First-principles data

| Formula | Symmetry | System | Functional | Remark | Result |
|---|---|---|---|---|---|
| hexagonal Ti<sub>2</sub>InN | P6<sub>3</sub>/mmc | Se dopant on a N site (SeN), on 1 of 8 sublattice sites | DFT (PBEsol) | - | substitution energy 4.01 eV |
| trigonal BaVAsO<sub>6</sub> | P312 | (11-20) facet, film 5.0 angstroms in thickness | DFT (r2SCAN) | - | electron affinity 4.71 eV |
| orthorhombic La<sub>2</sub>Se<sub>3</sub>S | Imm2 | - | DFT (PBEsol) | doubtful | mean electron effective mass 0.64 electron masses |
| monoclinic InAl<sub>3</sub>GaSb<sub>5</sub> | Cm | - | r2SCANh | - | median energy of the optical transitions 4.154 eV |